Calculated properties

Within r²SCAN, Mg substituting for In, with H added, near the a-Al2O3/a-In3GaZn2O8 interface (2.4 Å into the a-In3GaZn2O8 from interface 1) (remark: one site in one model; includes a wider rearrangement of the stack; not checked against measurements) is found to have a binding energy (positive if bound) relative to interstitial H 5.3 Å into the amorphous In3GaZn2O8 (Fermi level at the VBM of amorphous In3GaZn2O8) of -0.29 eV.